Computed values

formula, symmetry, functional, surface formation energy [J/m^2]
CuGa15As15I(010) slab, Cm, DFT (r2SCAN), 0.59
LiAlNb2Se4Cl3(0001) slab, R3, r2SCAN+rVV10, 0.05